| crystal | case | theory | remark | shortest Sn-H distance (center to ligand) [Å] | longest Sn-H distance (center to ligand) [Å] | shortest Sn-N distance (center to ligand) [Å] | longest Sn-N distance (center to ligand) [Å] | H-Sn-H angle [degrees] | smallest H-Sn-N angle [degrees] |
|---|---|---|---|---|---|---|---|---|---|
| gaseous SnH2(NMe2)2⁻ | doublet, anion of: bis(dimethylamido)dihydridotin | ωB97X-D3(BJ) | the ion is at best metastable | 1.768 | 1.857 | 2.095 | 2.203 | 98 | 91 |